Formula & Symmetry & System & Functional & DOS within ~0.4 eV of E$_F$ [states/eV per atom] \\
\hline
BaCaAu$_{10}$ & Pmmm, orthorhombic & point defect Ca$_\text{Au}$[0] (site 4 of 5), supercell of 24 atoms & r2SCAN & 0.389 \\